We ran r²SCAN on amorphous B6Co10Fe68P16 (remark: a learned potential made the glass) and found that its mass per unit volume is 7.212 g/cm³, its average coordination number is 12.1, its average bond length is 2.523 angstrom and its E_form is -0.0864 eV/atom.
When amorphous As43Sb18Se39 is calculated with r2SCAN with HSE06's shift (remark: a learned potential made the glass), the index of refraction at 1550 nm is 3.567.
When amorphous As7Ge38Se55 is calculated with r2SCAN+rVV10 (remark: a learned potential made the glass), the mass per unit volume is 4.516 g/cm³, the elastic modulus is 22.6 GPa, the average coordination number is 2.81, the average bond length is 2.424 angstrom and the E_form is -0.149 eV/atom.
We ran r²SCAN on amorphous Zr33Hf26Al23Ta18 oxide (remark: a learned potential made the glass) and found that its static k value is 18.3.
When amorphous Ti0.38Zr0.34Ta0.28O2.14 is calculated with r²SCAN (remark: a learned potential made the glass), the static k value is 23.4.
We ran r²SCAN on amorphous B34Co61Fe5 (remark: a learned potential made the glass) and found that its mass per unit volume is 7.885 g/cm³, its average coordination number is 11.8, its average bond length is 2.331 angstrom and its E_form is -0.0298 eV/atom.
When amorphous Zn0.51Si0.27Sn0.13In0.09O1.445 is calculated with r2SCAN+rVV10 (remark: a learned potential made the glass), the mass per unit volume is 4.853 g/cm³, the elastic modulus is 90.2 GPa, the mean cation coordination number is 4.53, the average bond length is 1.932 angstrom and the E_form is -2.07 eV/atom.
When amorphous 71.5HfO2–21.2Al2O3–7.3SiO2 (mol%) is calculated with r2SCAN+rVV10 (remark: a learned potential made the glass), the mass per unit volume is 7.257 g/cm³, the elastic modulus is 140 GPa, the mean cation coordination number is 5.67, the average bond length is 2.003 angstrom and the E_form is -3.51 eV/atom.
We ran r2SCAN with HSE06's shift on amorphous Si0.68Ca0.32OxNy (N/(N+O) = 0.18) (remark: a learned potential made the glass) and found that its calculated optical band gap Eg from the Tauc plot is 5.70 eV and its index of refraction at 633 nm is 1.671.
When amorphous Ti51Hf49 oxide is calculated with r2SCAN+rVV10 (remark: a learned potential made the glass), the mass per unit volume is 6.753 g/cm³, the elastic modulus is 133 GPa, the mean cation coordination number is 6.05, the average bond length is 2.027 angstrom and the E_form is -3.51 eV/atom.
We ran r²SCAN on amorphous Fe87P13 (remark: a learned potential made the glass) and found that its mass per unit volume is 7.274 g/cm³, its average coordination number is 12.4, its average bond length is 2.579 angstrom and its E_form is -0.0279 eV/atom.
When amorphous Si0.38Mg0.36B0.26O1.51 is calculated with r²SCAN (remark: a learned potential made the glass), the static k value is 5.93.